Ag–0.08 at.% Sn alloy (40 nm grain size, Σ5(310) GBs) was studied in PBE segregation energy in McLean's isotherm, where its in-grain solute concentration c$_g$ equals 0.063 at%.
Within PBE segregation energy in McLean's isotherm, Cu–0.15 at.% Nb alloy (120 nm grain size, Σ5(310) GBs) is found to have an in-grain solute concentration c$_g$ of 0.054 at%.
Within PBE with saddles, Cu–0.155 at.% In alloy (80 nm grain size, Σ5(310) GBs) is found to have an in-grain solute concentration c$_g$ of 0.012 at%, a seg. energy of -0.846 eV and a log₁₀ of the lifetime τ in hours of 4.11.
Within PBE segregation energy in McLean's isotherm, Ag–0.15 at.% In alloy (25 nm grain size, Σ5(310) GBs) is found to have an in-grain solute concentration c$_g$ of 0.071 at%.
Within PBE segregation energy in McLean's isotherm, Cu–0.185 at.% Zr alloy (75 nm grain size, Σ5(310) GBs) is found to have an in-grain solute concentration c$_g$ of 0.032 at%.
polycrystalline Cu containing 0.15% Hf (grain size 60 nm, Σ5(100) twist boundaries) was studied in PBE segregation energy in McLean's isotherm, where its in-grain solute concentration c$_g$ equals 0.029 at%.